DFT results

Calculations on substitutional silicon on the antimony site in rocksalt SnSb (1/16 substitution) with DFT-PBEsol yield a density of states within about 0.4 eV of the Fermi energy of 0.479 states/eV per atom. Calculations on a neutral interstitial nitrogen atom in C16 Al2Cu (24-atom host supercell) with DFT-r2SCAN yield a density of states within about 0.4 eV of the Fermi energy of 0.293 states/eV per atom. With DFT-PBEsol, we obtain for substitutional gallium on the iridium site in TiIrO4 (Cmmm, #65) (1/4 substitution) a density of states within about 0.4 eV of the Fermi energy of 0.354 states/eV per atom. Calculations on substitutional silicon on the aluminum site (next to 3 Ni) in NiCuAl4 (P3m1, #156) (1/16 substitution) with DFT (LDA) yield a density of states within about 0.4 eV of the Fermi energy of 0.373 states/eV per atom.